We ran HISS on a regular Si-Si bond with added F near the interface of SiO2 on Si0.75Ge0.25(001) strained to Si (1.6 Å from interface 1 on the Si0.75Ge0.25 side) (remark: one site in one model; shallow levels aren't counted; its depth differs with its charge) and found that its stable charge with the Fermi level at the VBM of Si0.75Ge0.25 is 1 e and its stable charge with the Fermi level at the CBM of Si0.75Ge0.25 is -1 e.
We ran HSE06 on N on Si's site near the interface of pseudomorphic Si0.75Ge0.25 on Si(001) (distance into Si0.75Ge0.25 from interface 1: 7.9 Å, first coordination shell of 1 Ge and 3 Si) (remark: one site in one model; shallow levels aren't counted) and found that its stable charge with the Fermi level at the VBM of Si0.75Ge0.25 is 1 e and its stable charge with the Fermi level at the CBM of Si0.75Ge0.25 is -1 e.